Computed values

Mg<sub>3</sub>Au (P6<sub>3</sub>/mmc, no. 194), r2SCAN-relaxed structure; r²SCAN + spin-orbit coupling; Sharvin conductance per unit area through the (0001) plane 0.377 ×10¹⁵ S/m²; Sharvin conductance per unit area through the (10-10) plane 0.512 ×10¹⁵ S/m²; Sharvin conductance per unit area through the (11-20) plane 0.506 ×10¹⁵ S/m²; Sharvin conductance per unit area through the (10-11) plane 0.497 ×10¹⁵ S/m²
BaZnSn (P6<sub>3</sub>/mmc, no. 194), r2SCAN-relaxed structure; DFT (r2SCAN); Sharvin conductance per unit area through the (0001) plane 0.0489 ×10¹⁵ S/m²; Sharvin conductance per unit area through the (10-10) plane 0.0878 ×10¹⁵ S/m²; Sharvin conductance per unit area through the (11-20) plane 0.0884 ×10¹⁵ S/m²; Sharvin conductance per unit area through the (10-11) plane 0.0841 ×10¹⁵ S/m²